Computed values

| compound | symmetry | case | functional | remark | result |
|---|---|---|---|---|---|
| Y2GeO5 | Cmc21 | +2% biaxial strain in the (001) plane | SevenNet-l3i5 (machine-learned potential) | - | strain energy Es 7.069 meV atom⁻¹; average in-plane stress (tensile positive) 3.882 GPa |
| AgSnSb | F4̄3m | +1.5% uniaxial strain along [001] | PBEsol+D3(BJ) | - | strain energy Es 0.559 meV atom⁻¹; uniaxial normal stress (compression negative) 0.674 GPa |
| Al5AsSb4 | R3m | +1% uniaxial strain along [1-100] | DFT (PBEsol) | - | strain energy Es 0.697 meV atom⁻¹; uniaxial normal stress (compression negative) 0.803 GPa |
| SiN2 | Pa-3 | -2.4% biaxial strain in the (001) plane | MACE-MPA-0 (machine-learned potential) | - | strain energy Es 20.13 meV atom⁻¹; average in-plane stress (tensile positive) -19.94 GPa |
| Al₈P₄As₃Sb | P3m1 | -2.25% uniaxial strain along [11-20] | SevenNet-0 (machine-learned potential) | - | strain energy Es 3.130 meV atom⁻¹; uniaxial normal stress (compression negative) -1.924 GPa |
| InGaSSe | Cm | -2.25% biaxial strain in the (001) plane | DFT-LDA | doubtful: it relaxed to a cell whose proportions differ from the given one's by over 8% | strain energy Es 5.484 meV atom⁻¹; average in-plane stress (tensile positive) -1.762 GPa |
| YSc₅WO₁₂ | P1 | +2% biaxial strain in the (001) plane, other dimensions held | PET-OMAD-S (machine-learned potential) | - | strain energy Es 10.72 meV atom⁻¹; average in-plane stress (tensile positive) 7.059 GPa |
| Rb₃RhH₆ | Fm3̄m | -2.4% uniaxial strain along [110], other dimensions held | r2SCAN meta-GGA | - | strain energy Es 1.404 meV atom⁻¹; uniaxial normal stress (compression negative) -1.172 GPa |
| Y2TeSeF2 | C2/m | +0.5% biaxial strain in the (010) plane | DFT-LDA | - | strain energy Es 0.523 meV atom⁻¹; average in-plane stress (tensile positive) 0.761 GPa |
| Zn3S2Te | P3m1 | -1% biaxial strain in the (0001) plane | Stillinger-Weber (force field) | - | strain energy Es 3.133 meV atom⁻¹; average in-plane stress (tensile positive) -2.222 GPa |
| 2H-SiC | P63mc | +3.6% shear strain between [11-20] and [1-100] | r2SCAN meta-GGA | - | strain energy Es 8.965 meV atom⁻¹; tangential stress 7.724 GPa |
| silver(III) oxide | Fdd2 | -3% biaxial strain in the (100) plane | MACE-MPA-0 (machine-learned potential) | - | strain energy Es 8.023 meV atom⁻¹; average in-plane stress (tensile positive) -3.345 GPa |
| Ca₄TeSeF₄ | Cmmm | +1% biaxial strain in the (001) plane | r2SCAN meta-GGA | - | strain energy Es 1.220 meV atom⁻¹; average in-plane stress (tensile positive) 1.038 GPa |
| Ag₂HgSnS₄ | I4̄2m | +1% uniaxial strain along [001], other dimensions held | vdW-DF2 | - | strain energy Es 0.376 meV atom⁻¹; uniaxial normal stress (compression negative) 0.503 GPa |
| Zn₂GaAl₃O₈ | R3̄m | +2.4% biaxial strain in the (0001) plane | PET-MAD-S 1.6 (machine-learned potential) | - | strain energy Es 13.48 meV atom⁻¹; average in-plane stress (tensile positive) 9.040 GPa |
| Zr₂Ta₂SiGe | Imma | +2% biaxial strain in the (001) plane, other dimensions held | PET-OMAD-S (machine-learned potential) | - | strain energy Es 14.35 meV atom⁻¹; average in-plane stress (tensile positive) 6.225 GPa |
| Ca4ZnO5 | I4 | +3.6% shear strain between [001] and [110] | DFT (PBEsol) | - | strain energy Es 3.680 meV atom⁻¹; tangential stress 2.554 GPa |
| InGaAl₂N₄ | P4̄2m | -1% biaxial strain in the (001) plane | vdW-DF | - | strain energy Es 1.660 meV atom⁻¹; average in-plane stress (tensile positive) -2.135 GPa |
| LuScIn4S8 | C2/m | -3% biaxial strain in the (010) plane, other dimensions held | PET-OMAD-S (machine-learned potential) | - | strain energy Es 18.27 meV atom⁻¹; average in-plane stress (tensile positive) -4.401 GPa |
| BaSrCuAs2 | Cmc21 | +3% shear strain between [001] and [010] | PET-MAD-S 1.6 (machine-learned potential) | doubtful: it relaxed to a cell whose proportions differ from the given one's by over 8% | strain energy Es -0.508 meV atom⁻¹; tangential stress 0.276 GPa |
| NaBrF₂ | P6₃/mmc | -1.5% uniaxial strain along [0001], other dimensions held | rSCAN | - | strain energy Es 2.008 meV atom⁻¹; uniaxial normal stress (compression negative) -1.194 GPa |
| Be₃ZnSe₄ | P4̄3m | +0.5% biaxial strain in the (110) plane | GFN1-xTB (tight binding) | - | strain energy Es 0.496 meV atom⁻¹; average in-plane stress (tensile positive) 0.840 GPa |
| beta1-Cu₃Al | - | -1% biaxial strain in the (111) plane | PET-OMat-S (machine-learned potential) | - | strain energy Es 2.405 meV atom⁻¹; average in-plane stress (tensile positive) -3.175 GPa |
| IGZO | R3m | -4.5% uniaxial strain along [11-20] | PET-OMat-S (machine-learned potential) | - | strain energy Es 12.64 meV atom⁻¹; uniaxial normal stress (compression negative) -7.486 GPa |
| Be₄Te₃Se | Amm2 | +3% biaxial strain in the (010) plane, other dimensions held | PET-MAD-S 1.6+D3(BJ) (machine-learned potential) | - | strain energy Es 15.57 meV atom⁻¹; average in-plane stress (tensile positive) 3.579 GPa |
| B2AsN | P-4m2 | +0.5% biaxial strain in the (001) plane | SG4 | - | strain energy Es 0.623 meV atom⁻¹; average in-plane stress (tensile positive) 2.234 GPa |
| barium metatantalate | P3̄1m | +3% biaxial strain in the (11-20) plane | DFT (PBEsol) | - | strain energy Es 10.90 meV atom⁻¹; average in-plane stress (tensile positive) 3.729 GPa |
| Pd₂CuSn₄ | R3̄m | +1.6% biaxial strain in the (10-10) plane, other dimensions held | MACE-MPA-0 (machine-learned potential) | - | strain energy Es 5.003 meV atom⁻¹; average in-plane stress (tensile positive) 2.222 GPa |
| W₃MoS₄O₄ | Pm | -3% uniaxial strain along [100] | BEEF-vdW | - | strain energy Es 13.30 meV atom⁻¹; uniaxial normal stress (compression negative) -8.866 GPa |
| hexagonal lithium peroxide | P6₃/mmc | -0.8% biaxial strain in the (10-10) plane | PET-MAD-S 1.6 (machine-learned potential) | - | strain energy Es 0.619 meV atom⁻¹; average in-plane stress (tensile positive) -1.614 GPa |
| TeS | P1 | -3% biaxial strain in the (001) plane, other dimensions held | PET-OMat-S+D3(BJ) (machine-learned potential) | - | strain energy Es 8.268 meV atom⁻¹; average in-plane stress (tensile positive) -1.934 GPa |
| In₄Se₃S | R3m | +2% biaxial strain in the (0001) plane, other dimensions held | rVV10 | - | strain energy Es 5.982 meV atom⁻¹; average in-plane stress (tensile positive) 1.543 GPa |